Computed values

| Compound | System | Theory | Remark | Energy change on reactive adsorption of the gas-phase molecule (negative if exothermic) [eV] |
|---|---|---|---|---|
| SiMe3(NMe2) adsorbed on bare β-Si3N4(0001) | coverage 0.67 per nm², reacted: split into SiC4H11N (on N and Si), H (on N) and CH3 (on Si), 1 Si-C and 1 C-H bonds opened | ωB97M-V//r²SCAN+rVV10 | not checked against measurements; the surface is metastable, as it has a lower form; other products may be lower | -5.75 |
| ClF3 on the bare In2O3(111) surface, bixbyite structure | coverage 0.56 per nm², reacted: split into F2Cl (on In and O) and F (on In), 1 Cl-F bond opened | HSE06-D3//r²SCAN+rVV10 | not checked against measurements; other products may be lower | -4.00 |
| NMe3 adsorbed on amorphous SiO2 with 4.1 OH per nm² | coverage 0.69 per nm², reacted: C3H10N (with H from the surface, unbound) | HSE06-D3//r²SCAN+rVV10 | the same calculation in r2SCAN+rVV10 missed its lab check; one small patch, and a learned potential made the glass; the surface is metastable, as it has a lower form; other products may be lower | -1.23 |
| OH adsorbed on hydroxylated α-Al2O3(0001), with 15.3 bridging OH per nm² | coverage 0.73 per nm², reacted: OH2 (with H from the surface, unbound) | r²SCAN+rVV10 | not checked against measurements; other products may be lower | -1.02 |
| O3 on the bare palladium (111) surface | coverage 0.95 per nm², reacted: split into O2 (on Pd) and O (on Pd), 1 O-O bond opened | r²SCAN+rVV10 | this method missed its lab check; other products may be lower | -4.21 |
| HfCp2Me2 adsorbed on bare Cu2O(111) | coverage 0.81 per nm², reacted: split into HfC11H13 (on Cu and O) and CH3 (on Cu), 1 Hf-C bond opened | rev-vdW-DF2//r²SCAN+rVV10 | not checked against measurements; the surface is metastable, as it has a lower form; other products may be lower | -2.51 |
| ClF3/chlorinated rutile-TiO2(110) (Cl_t 2.6 nm⁻², Cl_br 2.6 nm⁻²) | coverage 0.87 per nm², reacted: split into F2Cl (on Cl) and F (on Ti), 1 Cl-F bond opened | ωB97M-V//r²SCAN+rVV10 | not checked against measurements; depends on the slab's thickness; other products may be lower | -1.48 |
| SiCl2 on the bare molybdenum (110) surface | coverage 0.89 per nm², reacted: split into Si (on Mo) and 2 × Cl (on Mo), 2 Si-Cl bonds opened | r²SCAN+rVV10 | this method missed its lab check; other products may be lower | -5.90 |
| Hf(OiPr)4 adsorbed on TiN(111), with a full layer of O in the places of the next N | coverage 0.68 per nm², reacted: split into HfC9H21O3 (on O) and C3H7O (on Ti), 1 Hf-O bond opened | r²SCAN+rVV10 | not checked against measurements; an idealized termination; counts from the monomer, though the vapour can be largely dimers; other products may be lower | -2.95 |
| Cl2 on the bare tantalum (110) surface | coverage 0.81 per nm², reacted: split into 2 × Cl (on Ta), 1 Cl-Cl bond opened | RPBE | the same calculation in r2SCAN+rVV10 missed its lab check | -5.88 |
| Si(100)-(2×1) with one H on each dimer atom and adsorbed COS | coverage 0.85 per nm², reacted: its S on 1 Si, its C on 1 Si, inserted into a surface bond, and in the surface 1 Si-Si bond opened | HSE06-D3//r²SCAN+rVV10 | not checked against measurements; other products may be lower | -0.44 |
| Hf(MeCp)2Me(OMe) adsorbed on bare Co(0001) | coverage 0.68 per nm², reacted: split into HfC13H17O (on Co) and CH3 (on Co), 3 Hf-C bonds opened | r²SCAN+rVV10 | this method missed its lab check; other products may be lower | -1.93 |
| EtSH adsorbed on bare monoclinic HfO2(-111) | coverage 0.76 per nm², reacted: split into C2H5S (on Hf) and H (on O), 1 S-H bond opened | HSE06-D3//r²SCAN+rVV10 | not checked against measurements; other products may be lower | -1.82 |
| InMe2Cl adsorbed on bare Cu(111) | coverage 1.14 per nm², reacted: split into InCH3 (on Cu), CH3 (on Cu) and Cl (on Cu), 1 In-C and 1 In-Cl bonds opened | vdW-DF2 | the same calculation in r2SCAN+rVV10 missed its lab check; counts from the monomer, though the vapour can be largely dimers | -0.72 |
| GaMe3 adsorbed on bare RuAl(110) | coverage 1.00 per nm², reacted: split into GaCH3 (on Ru), CH3 (on Ru) and CH3 (on Al and Ru), 2 Ga-C bonds opened | r²SCAN+rVV10 | this method missed its lab check; other products may be lower | -3.15 |
| Hf(NMe2)4 adsorbed on bare θ-TaN(0001), ending in Ta | coverage 1.12 per nm², reacted: split into HfC8H22N4 (on Ta) and 2 × H (on Ta), 3 C-H bonds opened and 1 Hf-H bond formed | r²SCAN+rVV10 | this method missed its lab check; the surface is metastable, as it has a lower form; other products may be lower | -9.26 |